Relaxed structures from a DFT study of W on Si's site at the Frank partial of interstitial type in Si (Fd-3m)

They can include metastable forms and reference structures, such as a clean host or a free molecule. Learned potentials proposed many of the starting structures, and made any amorphous part.

The defect in the dipole's cell (Si623W, net moment 2 μB), relaxed in r2SCAN:
624
Lattice="20.0514 -20.3168 -0.0005 20.2121 20.3168 -0.0013 0 0 15.3992" pbc="T T T"
Si 25.352 -12.398 0.016
Si 25.369 -10.056 0.049
Si 18.649 -9.759 0.019
Si 14.117 -9.161 0.007
Si 20.899 -9.008 0.035
Si 14.138 -6.769 0.043
Si 27.831 2.904 0.048
Si 25.556 6.803 0.028
Si 18.798 9.018 0.033
Si 21.045 9.772 0.012
Si 14.336 12.391 0.019
Si 27.653 -9.534 0.089
Si 27.653 -7.157 0.098
Si 20.929 -6.656 0.07
Si 29.925 -6.619 0.089
Si 23.208 -5.965 0.086
Si 16.373 -5.897 0.064
Si 29.939 -4.247 0.132
Si 23.261 -3.586 0.12
Si 16.39 -3.517 0.111
Si 25.549 -2.871 0.143
Si 11.802 -2.811 0.118
Si 18.669 -2.737 0.116
Si 21.038 2.752 0.11
Si 23.314 3.537 0.097
Si 16.453 3.601 0.128
Si 23.326 5.918 0.052
Si 16.495 5.976 0.09
Si 9.775 6.557 0.124
Si 18.774 6.667 0.068
Si 12.041 7.134 0.108
Si 12.038 9.514 0.089
Si 14.322 10.048 0.052
Si 18.718 -0.365 0.176
Si 25.482 -0.441 0.215
Si 20.993 0.38 0.17
Si 14.166 2.891 0.158
Si 9.756 4.161 0.172
Si 14.179 0.471 0.272
Si 11.916 -0.295 0.424
Si 27.663 0.457 0.398
Si 8.295 -1.336 1.476
Si 6.006 -1.134 1.604
Si 31.264 1.343 1.609
Si 33.695 -1.136 1.727
Si 5.945 1.126 1.661
Si 33.567 1.12 1.701
Si 3.834 1.955 1.749
Si 22.077 18.35 1.744
Si 19.732 -19.148 1.768
Si 6.384 -4.762 1.843
Si 8.503 -3.631 1.842
Si 35.819 -1.945 1.782
Si 37.796 1.978 1.758
Si 31.155 3.669 1.849
Si 33.29 4.783 1.849
Si 22.127 16.009 1.84
Si 19.929 19.158 1.768
Si 24.112 -16.062 1.875
Si 17.553 -15.996 1.853
Si 19.749 -15.203 1.865
Si 26.438 -13.254 1.941
Si 13.072 -13.204 1.878
Si 19.751 -12.871 1.903
Si 15.258 -12.231 1.896
Si 21.987 -12.142 1.92
Si 15.273 -9.872 1.929
Si 10.809 -9.566 1.896
Si 17.503 -9.016 1.947
Si 10.857 -7.188 1.89
Si 33.33 -4.75 1.909
Si 35.619 -4.251 1.878
W 29.365 -0.592 1.91
Si 6.357 4.738 1.899
Si 28.835 7.227 1.893
Si 22.194 9.034 1.94
Si 28.886 9.604 1.893
Si 24.42 9.896 1.92
Si 17.704 12.151 1.919
Si 24.429 12.253 1.886
Si 19.937 12.883 1.898
Si 13.25 13.242 1.947
Si 26.613 13.229 1.867
Si 19.933 15.215 1.86
Si 28.738 -10.447 2.019
Si 22.014 -9.806 1.957
Si 24.29 -9.178 1.975
Si 30.999 -7.514 2.023
Si 24.323 -6.812 2.003
Si 17.525 -6.654 1.984
Si 26.606 -6.191 2.02
Si 12.981 -6.028 1.971
Si 19.789 -5.879 1.998
Si 26.688 -3.778 2.04
Si 12.972 -3.592 2.033
Si 19.827 -3.515 2.036
Si 28.988 -3.124 2.035
Si 22.117 -2.782 2.047
Si 15.234 -2.736 2.043
Si 24.476 2.754 2.025
Si 19.887 3.529 2.034
Si 26.727 3.639 2.014
Si 19.917 5.893 1.995
Si 26.712 6.069 1.957
Si 13.107 6.202 2.038
Si 22.178 6.672 1.976
Si 15.388 6.821 2.012
Si 8.692 7.491 2.034
Si 15.409 9.184 1.979
Si 17.684 9.815 1.955
Si 10.956 10.429 2.018
Si 22.138 -0.405 2.103
Si 17.579 0.421 2.111
Si 24.408 0.354 2.143
Si 17.599 2.797 2.055
Si 10.79 3.154 2.132
Si 13.07 3.795 2.074
Si 15.311 -0.341 2.169
Si 10.875 0.717 2.425
Si 8.821 -0.066 3.339
Si 5.027 -1.924 3.551
Si 32.498 -1.602 3.645
Si 30.86 0.166 3.648
Si 7.144 1.596 3.582
Si 34.632 1.939 3.597
Si 20.745 -18.342 3.697
Si 2.871 -1.157 3.658
Si 36.833 -1.142 3.696
Si 2.833 1.156 3.675
Si 36.79 1.171 3.671
Si 18.919 18.354 3.699
Si 20.825 -16 3.785
Si 23.042 -15.263 3.802
Si 16.456 -15.227 3.781
Si 16.428 -12.904 3.817
Si 23.075 -12.949 3.842
Si 18.642 -12.096 3.831
Si 11.957 -10.223 3.822
Si 9.708 -6.535 3.805
Si 5.179 -4.213 3.76
Si 9.728 -4.145 3.79
Si 32.241 -3.897 3.833
Si 7.44 3.881 3.821
Si 29.958 4.194 3.803
Si 34.496 4.233 3.767
Si 29.988 6.58 3.81
Si 32.124 7.731 3.807
Si 25.578 9.19 3.849
Si 27.739 10.258 3.819
Si 21.049 12.112 3.825
Si 27.784 12.622 3.798
Si 23.261 12.924 3.808
Si 16.613 12.953 3.841
Si 23.223 15.245 3.77
Si 16.642 15.268 3.803
Si 18.856 16.011 3.781
Si 25.355 -12.393 3.866
Si 25.373 -10.05 3.899
Si 18.653 -9.754 3.868
Si 27.657 -9.522 3.938
Si 14.119 -9.159 3.857
Si 20.903 -9.003 3.884
Si 27.656 -7.14 3.945
Si 14.139 -6.768 3.892
Si 20.938 -6.651 3.917
Si 23.22 -5.959 3.93
Si 16.375 -5.896 3.913
Si 28.071 0.3 3.921
Si 27.926 2.833 3.923
Si 23.323 3.534 3.945
Si 23.33 5.915 3.903
Si 16.496 5.976 3.94
Si 18.774 6.668 3.918
Si 25.56 6.8 3.883
Si 18.798 9.019 3.883
Si 12.037 9.515 3.942
Si 21.045 9.772 3.862
Si 14.321 10.047 3.903
Si 14.336 12.39 3.871
Si 29.92 -6.567 3.959
Si 29.929 -4.173 3.971
Si 23.287 -3.58 3.957
Si 16.392 -3.516 3.96
Si 25.587 -2.869 3.963
Si 11.802 -2.811 3.969
Si 18.672 -2.736 3.965
Si 18.724 -0.365 4.028
Si 25.699 -0.448 4.008
Si 21.003 0.379 4.02
Si 21.045 2.751 3.96
Si 14.167 2.891 4.008
Si 16.454 3.601 3.978
Si 9.754 4.161 4.022
Si 9.774 6.557 3.974
Si 12.04 7.135 3.96
Si 14.178 0.471 4.122
Si 11.915 -0.296 4.274
Si 8.291 -1.336 5.327
Si 6.003 -1.134 5.455
Si 5.941 1.127 5.513
Si 33.747 1.149 5.541
Si 31.488 1.438 5.519
Si 19.73 -19.145 5.619
Si 35.836 -1.954 5.617
Si 33.726 -1.115 5.564
Si 3.829 1.956 5.602
Si 37.794 1.981 5.611
Si 22.078 18.353 5.594
Si 19.93 19.16 5.619
Si 24.111 -16.062 5.725
Si 17.552 -15.993 5.702
Si 19.748 -15.202 5.714
Si 13.088 -13.186 5.731
Si 15.271 -12.219 5.748
Si 10.81 -9.568 5.747
Si 10.858 -7.189 5.74
Si 6.384 -4.762 5.694
Si 35.626 -4.255 5.728
Si 8.503 -3.631 5.692
Si 31.192 3.725 5.718
Si 6.356 4.739 5.749
Si 33.319 4.809 5.71
Si 28.837 7.224 5.744
Si 28.886 9.602 5.743
Si 24.429 12.252 5.737
Si 19.937 12.884 5.747
Si 26.613 13.229 5.718
Si 19.933 15.215 5.709
Si 22.126 16.011 5.689
Si 26.439 -13.252 5.79
Si 19.752 -12.87 5.753
Si 21.987 -12.142 5.77
Si 15.279 -9.864 5.779
Si 22.014 -9.806 5.806
Si 24.29 -9.177 5.825
Si 17.508 -9.01 5.796
Si 17.53 -6.649 5.833
Si 12.981 -6.029 5.821
Si 19.795 -5.874 5.845
Si 33.332 -4.74 5.758
Si 26.749 3.611 5.845
Si 19.918 5.892 5.845
Si 26.723 6.05 5.804
Si 22.179 6.671 5.824
Si 22.195 9.033 5.789
Si 15.409 9.184 5.829
Si 17.683 9.816 5.805
Si 24.421 9.896 5.771
Si 17.704 12.152 5.769
Si 13.25 13.25 5.794
Si 28.739 -10.442 5.868
Si 30.999 -7.5 5.872
Si 24.319 -6.812 5.854
Si 26.599 -6.193 5.873
Si 26.65 -3.782 5.895
Si 12.972 -3.593 5.883
Si 19.838 -3.51 5.88
Si 28.927 -3.135 5.935
Si 22.134 -2.781 5.884
Si 15.235 -2.736 5.892
Si 22.202 -0.405 5.92
Si 24.504 0.347 5.928
Si 24.496 2.747 5.865
Si 17.601 2.796 5.904
Si 19.89 3.528 5.88
Si 13.069 3.795 5.924
Si 13.107 6.202 5.888
Si 15.387 6.821 5.862
Si 8.691 7.495 5.883
Si 10.955 10.438 5.868
Si 15.312 -0.342 6.018
Si 17.581 0.42 5.959
Si 10.789 3.154 5.981
Si 28.855 -0.676 6.157
Si 10.873 0.717 6.275
Si 8.819 -0.065 7.189
Si 30.849 0.062 7.269
Si 5.024 -1.922 7.403
Si 7.142 1.597 7.432
Si 32.535 -1.588 7.485
Si 2.868 -1.156 7.511
Si 36.83 -1.145 7.544
Si 2.825 1.157 7.528
Si 36.823 1.169 7.546
Si 34.68 1.948 7.487
Si 18.918 18.353 7.548
Si 20.736 -18.343 7.554
Si 20.822 -16 7.636
Si 16.466 -15.222 7.635
Si 5.178 -4.211 7.609
Si 9.728 -4.146 7.64
Si 34.511 4.24 7.629
Si 27.785 12.62 7.648
Si 23.222 15.248 7.618
Si 18.858 16.01 7.632
Si 23.04 -15.263 7.653
Si 16.432 -12.9 7.67
Si 23.075 -12.949 7.692
Si 25.355 -12.392 7.716
Si 18.645 -12.095 7.682
Si 11.957 -10.225 7.674
Si 25.373 -10.048 7.748
Si 18.653 -9.754 7.718
Si 14.119 -9.16 7.707
Si 20.902 -9.006 7.734
Si 14.14 -6.768 7.742
Si 9.709 -6.536 7.655
Si 32.25 -3.879 7.678
Si 7.44 3.881 7.67
Si 29.958 4.19 7.661
Si 23.334 5.91 7.748
Si 29.983 6.576 7.666
Si 25.565 6.791 7.726
Si 32.123 7.728 7.658
Si 18.797 9.019 7.731
Si 25.58 9.185 7.696
Si 21.044 9.773 7.71
Si 27.74 10.255 7.67
Si 21.049 12.114 7.674
Si 14.335 12.393 7.719
Si 23.259 12.927 7.656
Si 16.613 12.954 7.692
Si 16.644 15.268 7.656
Si 27.657 -9.52 7.789
Si 27.656 -7.137 7.797
Si 20.931 -6.654 7.768
Si 29.92 -6.557 7.808
Si 23.211 -5.966 7.782
Si 16.377 -5.896 7.762
Si 29.937 -4.157 7.837
Si 23.263 -3.589 7.814
Si 16.395 -3.516 7.808
Si 25.551 -2.881 7.831
Si 11.802 -2.812 7.818
Si 18.678 -2.736 7.809
Si 21.033 0.376 7.844
Si 21.051 2.749 7.803
Si 27.899 2.833 7.792
Si 23.33 3.527 7.785
Si 16.453 3.6 7.825
Si 16.495 5.975 7.788
Si 9.774 6.558 7.823
Si 18.773 6.668 7.765
Si 12.039 7.137 7.809
Si 12.037 9.518 7.79
Si 14.321 10.05 7.752
Si 25.554 -0.457 7.927
Si 18.743 -0.365 7.864
Si 14.166 2.889 7.856
Si 9.754 4.162 7.871
Si 14.177 0.469 7.969
Si 11.915 -0.296 8.122
Si 27.815 0.31 8.052
Si 8.291 -1.335 9.176
Si 6.003 -1.134 9.305
Si 31.366 1.344 9.256
Si 33.73 -1.114 9.411
Si 5.939 1.127 9.363
Si 33.654 1.147 9.363
Si 22.073 18.352 9.446
Si 19.733 -19.147 9.486
Si 6.383 -4.761 9.543
Si 8.503 -3.63 9.541
Si 35.838 -1.949 9.473
Si 3.826 1.956 9.454
Si 37.798 1.979 9.489
Si 22.127 16.011 9.54
Si 19.924 19.159 9.473
Si 24.111 -16.062 9.575
Si 17.553 -15.994 9.557
Si 19.749 -15.203 9.567
Si 26.438 -13.253 9.64
Si 13.079 -13.204 9.58
Si 19.751 -12.872 9.605
Si 15.262 -12.229 9.598
Si 21.986 -12.144 9.621
Si 15.274 -9.871 9.63
Si 10.81 -9.569 9.597
Si 17.504 -9.016 9.646
Si 10.858 -7.19 9.59
Si 33.329 -4.74 9.604
Si 35.622 -4.251 9.578
Si 31.183 3.652 9.556
Si 6.356 4.739 9.598
Si 33.301 4.785 9.56
Si 28.837 7.221 9.599
Si 22.193 9.034 9.635
Si 28.886 9.6 9.596
Si 24.418 9.9 9.612
Si 17.705 12.151 9.618
Si 24.427 12.256 9.582
Si 19.937 12.884 9.597
Si 26.611 13.231 9.566
Si 13.251 13.251 9.643
Si 19.935 15.215 9.56
Si 28.738 -10.443 9.717
Si 22.011 -9.808 9.657
Si 24.286 -9.182 9.676
Si 30.998 -7.497 9.72
Si 24.311 -6.818 9.706
Si 17.524 -6.654 9.683
Si 26.591 -6.202 9.726
Si 12.982 -6.029 9.67
Si 19.788 -5.88 9.696
Si 12.973 -3.593 9.732
Si 19.824 -3.516 9.733
Si 22.114 -2.786 9.742
Si 15.237 -2.737 9.74
Si 17.6 2.796 9.749
Si 24.472 2.752 9.724
Si 19.887 3.527 9.723
Si 26.729 3.613 9.708
Si 19.916 5.892 9.69
Si 26.717 6.054 9.658
Si 13.108 6.199 9.734
Si 22.177 6.671 9.667
Si 15.388 6.82 9.71
Si 8.691 7.494 9.733
Si 15.41 9.183 9.677
Si 17.684 9.815 9.654
Si 10.954 10.439 9.716
Si 26.629 -3.794 9.753
Si 28.907 -3.158 9.804
Si 22.144 -0.409 9.793
Si 17.586 0.419 9.797
Si 24.413 0.355 9.828
Si 10.79 3.153 9.83
Si 13.071 3.793 9.772
Si 15.315 -0.342 9.861
Si 28.818 -0.718 10.09
Si 10.875 0.716 10.124
Si 8.822 -0.066 11.037
Si 30.829 0.055 11.114
Si 5.024 -1.923 11.252
Si 32.52 -1.595 11.322
Si 7.146 1.596 11.279
Si 34.591 1.926 11.33
Si 20.741 -18.344 11.414
Si 2.867 -1.157 11.361
Si 36.824 -1.145 11.401
Si 2.829 1.155 11.383
Si 36.759 1.168 11.395
Si 18.913 18.354 11.405
Si 20.824 -16.001 11.488
Si 23.042 -15.264 11.503
Si 16.454 -15.232 11.486
Si 23.074 -12.95 11.543
Si 16.424 -12.909 11.52
Si 18.638 -12.101 11.533
Si 11.956 -10.229 11.523
Si 9.708 -6.534 11.504
Si 5.179 -4.212 11.459
Si 9.728 -4.144 11.488
Si 32.245 -3.886 11.527
Si 7.44 3.881 11.519
Si 29.961 4.162 11.501
Si 34.495 4.224 11.48
Si 29.99 6.558 11.513
Si 32.121 7.723 11.507
Si 25.573 9.199 11.539
Si 27.736 10.262 11.516
Si 21.049 12.112 11.524
Si 27.783 12.625 11.496
Si 23.26 12.925 11.506
Si 16.615 12.953 11.541
Si 23.223 15.246 11.47
Si 16.644 15.268 11.502
Si 18.857 16.011 11.481
Si 25.354 -12.394 11.566
Si 25.371 -10.051 11.599
Si 18.648 -9.759 11.568
Si 27.656 -9.525 11.639
Si 14.117 -9.163 11.557
Si 20.897 -9.011 11.584
Si 27.653 -7.142 11.649
Si 14.138 -6.77 11.592
Si 20.925 -6.659 11.619
Si 23.204 -5.972 11.634
Si 16.373 -5.898 11.612
Si 27.886 2.834 11.65
Si 23.305 3.539 11.635
Si 23.322 5.92 11.597
Si 16.496 5.975 11.637
Si 18.775 6.666 11.615
Si 25.55 6.812 11.566
Si 18.798 9.018 11.581
Si 12.039 9.51 11.632
Si 21.045 9.771 11.56
Si 14.323 10.046 11.599
Si 14.338 12.389 11.565
Si 29.917 -6.566 11.659
Si 29.932 -4.167 11.702
Si 23.249 -3.595 11.667
Si 16.389 -3.518 11.659
Si 25.535 -2.889 11.689
Si 11.804 -2.811 11.667
Si 18.669 -2.738 11.663
Si 18.714 -0.366 11.719
Si 20.986 0.379 11.705
Si 21.032 2.752 11.653
Si 14.168 2.89 11.706
Si 16.455 3.599 11.674
Si 9.755 4.16 11.721
Si 9.775 6.556 11.672
Si 12.041 7.131 11.654
Si 25.52 -0.465 11.793
Si 14.182 0.47 11.817
Si 27.778 0.306 11.944
Si 11.919 -0.296 11.97
Si 8.294 -1.336 13.025
Si 6.006 -1.134 13.154
Si 5.949 1.126 13.212
Si 33.59 1.136 13.242
Si 31.284 1.301 13.153
Si 19.71 -19.147 13.331
Si 35.82 -1.95 13.326
Si 33.703 -1.124 13.26
Si 3.838 1.955 13.302
Si 37.765 1.975 13.33
Si 22.073 18.352 13.297
Si 19.923 19.159 13.324
Si 24.112 -16.062 13.425
Si 17.549 -15.999 13.405
Si 19.746 -15.206 13.416
Si 13.072 -13.214 13.431
Si 15.256 -12.235 13.448
Si 10.809 -9.567 13.444
Si 10.857 -7.188 13.439
Si 6.384 -4.761 13.393
Si 33.336 -4.751 13.447
Si 35.625 -4.254 13.425
Si 8.504 -3.631 13.391
Si 31.164 3.629 13.417
Si 6.357 4.737 13.448
Si 33.288 4.772 13.411
Si 28.834 7.227 13.436
Si 28.885 9.604 13.439
Si 24.428 12.254 13.435
Si 19.937 12.883 13.447
Si 26.612 13.231 13.417
Si 19.932 15.215 13.41
Si 22.125 16.01 13.39
Si 26.438 -13.255 13.49
Si 19.747 -12.875 13.453
Si 21.983 -12.147 13.47
Si 15.272 -9.875 13.479
Si 22.008 -9.812 13.506
Si 24.283 -9.187 13.526
Si 17.501 -9.019 13.497
Si 17.522 -6.656 13.534
Si 12.981 -6.029 13.52
Si 19.785 -5.882 13.548
Si 26.69 3.665 13.526
Si 19.915 5.893 13.544
Si 26.702 6.086 13.49
Si 22.176 6.673 13.523
Si 22.193 9.035 13.488
Si 15.41 9.184 13.527
Si 17.684 9.815 13.504
Si 24.419 9.898 13.467
Si 17.704 12.151 13.469
Si 13.253 13.241 13.488
Si 28.738 -10.449 13.566
Si 31.006 -7.526 13.556
Si 24.306 -6.823 13.557
Si 26.586 -6.212 13.579
Si 26.617 -3.804 13.607
Si 12.972 -3.593 13.582
Si 19.82 -3.518 13.585
Si 22.109 -2.786 13.597
Si 15.234 -2.736 13.592
Si 22.113 -0.408 13.638
Si 17.598 2.797 13.603
Si 24.451 2.762 13.565
Si 19.885 3.529 13.581
Si 13.071 3.794 13.622
Si 13.108 6.201 13.585
Si 15.389 6.821 13.56
Si 8.691 7.49 13.582
Si 10.958 10.42 13.558
Si 28.897 -3.187 13.669
Si 15.31 -0.341 13.717
Si 17.577 0.421 13.657
Si 24.366 0.363 13.669
Si 10.791 3.153 13.68
Si 28.733 -0.75 14.019
Si 10.878 0.716 13.973
Si 8.824 -0.067 14.887
Si 30.79 -0.047 15.049
Si 5.028 -1.924 15.101
Si 7.149 1.596 15.131
Si 20.745 -18.344 15.247
Si 32.531 -1.644 15.194
Si 2.872 -1.157 15.209
Si 2.833 1.155 15.224
Si 36.744 1.167 15.248
Si 34.569 1.922 15.192
Si 20.823 -16.002 15.336
Si 16.454 -15.233 15.333
Si 5.179 -4.212 15.309
Si 9.728 -4.145 15.339
Si 36.815 -1.146 15.251
Si 29.933 4.188 15.34
Si 34.496 4.223 15.325
Si 27.784 12.622 15.346
Si 23.223 15.245 15.319
Si 18.855 16.011 15.332
Si 18.906 18.355 15.253
Si 23.041 -15.265 15.352
Si 23.073 -12.952 15.392
Si 16.423 -12.91 15.368
Si 18.638 -12.101 15.382
Si 11.955 -10.224 15.371
Si 9.708 -6.535 15.354
Si 32.243 -3.93 15.372
Si 7.441 3.881 15.37
Si 29.98 6.577 15.356
Si 32.117 7.729 15.354
Si 25.576 9.193 15.395
Si 27.739 10.258 15.366
Si 21.049 12.113 15.375
Si 23.261 12.924 15.357
Si 16.613 12.954 15.392
Si 16.641 15.269 15.355
